With r2SCAN meta-GGA, we obtain for brittle cleavage along a (111) sheet of Pb solutes occupying Al lattice sites in cubic Al (Fm$\bar{3}$m) (3.63 Pb atoms/nm² (1 per 4 primitive surface cells), charge-neutral supercell, cleaved between atomic layers 2.30 Å apart) a decohesion stress at 0.25 Å opening without atomic relaxation of 6.85 GPa, a decohesion stress at 0.45 Å opening without atomic relaxation of 8.31 GPa, a decohesion stress at 0.65 Å opening without atomic relaxation of 7.86 GPa, a decohesion stress at 0.9 Å opening without atomic relaxation of 6.68 GPa, a decohesion stress at 1.4 Å opening without atomic relaxation of 4.31 GPa and a decohesion stress at 2.2 Å opening without atomic relaxation of 2.04 GPa.
With r2SCAN meta-GGA, we obtain for cleavage on the (210) plane of TiN (Fm-3m) (cut between atomic planes 0.95 Å apart, with Ti and N outermost on both sides) (remark: r2SCAN probably overstates the clean faces' magnetism) a decohesion stress at 0.15 Å opening without atomic relaxation of 25.1 GPa, a decohesion stress at 0.3 Å opening without atomic relaxation of 37.0 GPa, a decohesion stress at 0.45 Å opening without atomic relaxation of 40.8 GPa, a decohesion stress at 0.49 Å opening without atomic relaxation of 41.0 GPa, a decohesion stress at 0.6 Å opening without atomic relaxation of 40.0 GPa and a decohesion stress at 0.8 Å opening without atomic relaxation of 35.2 GPa.